We ran r2SCAN+rVV10 on InAcCaBr₆ (P3̄1c) and found that its ΔHf is -1.90 eV per atom.
We ran r2SCAN with spin–orbit coupling on NbBrCl3 (C2/m) and found that its Eg (r2SCAN+SOC) is 1.21 eV.
We ran r2SCAN+rVV10 on CaLaAuTe3 (P21/m) and found that its principal component of the electric field gradient at the calcium site is -1.31 ×10²¹ V/m², its EFG asymmetry parameter η at the Ca site is 0.39, its modulus of the calcium nuclear quadrupole coupling e²Qq/h is 1.29 MHz, its highest nuclear quadrupole resonance frequency of calcium is 0.272 MHz, its principal component of the electric field gradient at the lanthanum site is -1.27 ×10²¹ V/m² and its EFG asymmetry parameter η at the La site is 0.84.
We ran r2SCAN on Na₆SeO₆ (R3̄) and found that its electron effective mass in the ab plane is 0.46 m_e and its electron effective mass me* along the c direction is 0.38 m_e.
We ran r2SCAN on Ni9CuZn2 (P4/mmm) and found that its ρ × λ (worst axis) is 9.20 ×10⁻¹⁶ Ω m² and its charge-current spin polarization Pj is 46 %.
When ZrHf₂Sc₂ (R3̄m) is calculated with r2SCAN, the cell volume per atom is 23.4 A^3/atom.
When aluminum monoselenide (AlSe) (C2/m) is calculated with r2SCAN+rVV10, the effective mass of electrons in the layer plane is 0.42 m_e, the electron effective mass for density of states calculations is 0.78 m_e, the NC (300 K) is 1.7e+19 cm⁻³, the energy distance from the lowest conduction band to the next is 1.02 eV, the effective mass of a hole (m*h) is 0.48 m_e and the effective mass of holes within the layers is 0.38 m_e.
When Ga₂InCl₇ (Pna2₁) is calculated with r2SCAN with spin–orbit coupling, the Eg (r2SCAN+SOC) is 3.92 eV.
When Al₂AuPdSr (P4/nmm) is calculated with r2SCAN, the bare intraband plasma frequency ħω_p is 5.11 eV, the smallest eigenvalue of the unscreened plasma frequency tensor is 4.23 eV, the ħω of the lowest plasmon is 11.49 eV, the −Re(ε)/Im(ε) at a wavelength of 633 nm is 1.2, the solar absorptance of an opaque sample is 25 % and the luminous transmittance T_lum for a 10 nm thin film is 35 %.
When Rb2TiCl5F (I4mm) is calculated with r2SCAN+rVV10, the distance between the nearest titanium and fluorine atoms is 1.82 Å, the distance between the nearest titanium and chlorine atoms is 2.36 Å and the distance between the nearest rubidium and chlorine atoms is 3.43 Å.
We ran r2SCAN on Ir₄Fe₃W (C2/m) and found that its saturation magnetization is 0.33 T and its spin polarization at the Fermi level is -19 %.
We ran r2SCAN on Ga₄NiCo₂ (I4/mmm) and found that its modulus of rigidity is 70.9 GPa, its elastic modulus is 184 GPa, its Poisson coefficient is 0.30, its ρ is 8.27 g cm⁻³, its bulk modulus under hydrostatic loading is 154 GPa and its universal anisotropy index A^U is 0.99.
We ran r2SCAN on InAgTi (Cmcm) and found that its distance between the nearest silver and indium atoms is 2.87 Å and its shortest Ti–Ti distance is 2.92 Å.
When In₃AuSc₄ (P4/mmm) is calculated with r2SCAN, the PDOS(EF) of scandium 3d orbitals per eV per atom of Sc is 0.97, the PDOS(EF) of gold 5d orbitals per eV per atom of Au is 0.10, the PDOS(EF) of indium 5s orbitals per eV per atom of In is 0.027 and the PDOS(EF) of indium 5p orbitals per eV per atom of In is 0.21.
We ran HSE06 on MnH2Cl4 (C2/m) and found that its largest sphere-integrated Mn moment magnitude is 4.48 μB.
We ran r2SCAN on Pt₆FeSc (P4/mmm) and found that its wavelength at the reflectance minimum is 420 nm and its minimum reflectance of the dip is 60 %.
We ran r2SCAN on FeTaSi (Pnma) and found that its D(EF) with spin-orbit interaction is 0.56 per eV per atom and its spin-orbit-corrected cohesive energy E_coh is 6.12 eV per atom.
We ran r2SCAN on SnKPS₄ (P2₁/c) and found that its bulk/shear modulus ratio is 1.31, its longitudinal speed of sound is 2.74 km s⁻¹, its S-wave velocity VS is 1.69 km s⁻¹, its average sound speed v_avg is 1.86 km s⁻¹, its characteristic Debye temperature Θ is 185 K and its minimum lattice thermal conductivity κ_min is 0.38 W/mK.
When Co₄NbTi (F4̄3m) is calculated with r2SCAN (remark: metallic, and in good metals electrons carry most of the heat), the bulk/shear modulus ratio is 2.48, the longitudinal speed of sound is 6.06 km s⁻¹, the S-wave velocity VS is 3.10 km s⁻¹, the average sound speed v_avg is 3.47 km s⁻¹, the characteristic Debye temperature Θ is 444 K and the minimum lattice thermal conductivity κ_min is 1.3 W/mK.
We ran r2SCAN+rVV10 on Ba3Ce2PaP6 (C2/m) and found that its distance between the nearest protactinium and phosphorus atoms is 2.80 Å, its distance between the nearest cerium and phosphorus atoms is 2.92 Å and its distance between the nearest barium and phosphorus atoms is 3.24 Å.
We ran r2SCAN+U on V₆SnO₁₂ (R3̄) and found that its plasma frequency is 0.71 eV, its √⟨v_F²⟩ is 0.92 ×10⁵ m/s, its λ × ρ0 is 98.1 ×10⁻¹⁶ Ω m², its lowest plasma frequency ωp is 0.67 eV, its maximum Drude plasma frequency is 0.73 eV and its ρ × λ (best axis) is 92.8 ×10⁻¹⁶ Ω m².
When ScCoRh2C (P4/mmm) is calculated with r2SCAN, the principal component of the electric field gradient at the scandium site is -0.59 ×10²¹ V/m², the EFG asymmetry parameter η at the Sc site is 0.00, the modulus of the scandium nuclear quadrupole coupling e²Qq/h is 3.12 MHz, the highest nuclear quadrupole resonance frequency of scandium is 0.670 MHz, the principal component of the electric field gradient at the cobalt site is 2.38 ×10²¹ V/m² and the EFG asymmetry parameter η at the Co site is 0.00.
When In₂Mg₈Sb (C2/m) is calculated with r2SCAN, the L* is 91, the CIELAB a* is 0.00, the b* is -1 and the metric chroma C*ab is 1.
When GaRu₄Zr₃ (P4/mmm) is calculated with r2SCAN, the average volume of zirconium atoms by Bader partitioning is 12.7 Å³, the average volume of ruthenium atoms by Bader partitioning is 20.1 Å³ and the average volume of gallium atoms by Bader partitioning is 12.7 Å³.
We ran r2SCAN on Zn11AlSn (C2/m) and found that its ΔHf is 0.09 eV per atom.
When Ru₃Co (P6₃/mmc) is calculated with r2SCAN, the ΔHf is 0.13 eV per atom.
When HgMgTh (P6̄2m) is calculated with r2SCAN, the 450 nm reflectance is 60 %, the 550 nm reflectance is 65 %, the 633 nm reflectance is 70 % and the 650 nm reflectance is 70 %.
We ran r2SCAN+rVV10 on SrSnCl4 (I-4m2) and found that its theoretical minimum direct band gap with spin-orbit coupling is 2.09 eV.
We ran r2SCAN+rVV10 shifted to the HSE06 gap on C7H4OCl2 (P21) and found that its optical absorption edge at 1 μm⁻¹ (direct transitions only) is 3.62 eV, its theoretical absorption onset energy minus bandgap is 0.04 eV, its optical absorption edge at 10 μm⁻¹ (direct transitions only) is 3.67 eV, its direct optical absorption coefficient α at λ = 589 nm is 0.00 per μm and its theoretical maximum power conversion efficiency of a 0.5 μm thick solar cell from direct absorption is 0.8 %.
Experimentally, MoO3 (Pnma) has a refractive index of 2.3 and an electronic permittivity of 5.7. When molybdenum(VI) oxide (MoO₃) (Cmcm) is calculated with r2SCAN+rVV10 shifted to the HSE06 gap, the static refractive index n(0) is 2.63, the electronic dielectric constant is 6.92, the n(589 nm) is 3.37, the birefringence Δn at long wavelengths is 0.564, the refractive-index anisotropy at 589 nm is 1.650 and the optical absorption edge at 1 μm⁻¹ (direct transitions only) is 2.05 eV.
When Rh₃GdSi₂ (P6/mmm) is calculated with r2SCAN, the magnetic moment is 1.18 μB per atom.
When YPtSn (P-62m) is calculated with r2SCAN, the L* is 75, the CIELAB a* is 1, the b* is 5 and the metric chroma C*ab is 5.